First-principles data

bilayer WSSe in AbA/AbA stacking with the Se planes facing (bottom layer S-W-Se, top layer Se-W-S, read upward), at +2% biaxial strain, sites lettered from the bottom, anions in capitals
functional: r²SCAN+rVV10
remark: not checked against measurements
relative energy with respect to AbA BcB stacking: 66.87 meV per unit cell
van der Waals gap (distance between facing atomic planes): 3.894 Å